Compound  Space group  Functional  Elastic stiffness constant C33 [GPa]  Elastic stiffness constant C44 [GPa]  ν_VRH  Isotropic aggregate VP [km/s]  Polycrystalline shear wave velocity [km/s]  Elastic Debye temperature θD [K]
Hf4AlPC2  P-6m2  HSE06 hybrid DFT  302.6  135.9  0.200  5.577  3.416  446.5
Ta2TiNb3  R-3m  HSE06 hybrid DFT  259.5  56.91  0.348  5.013  2.418  308.8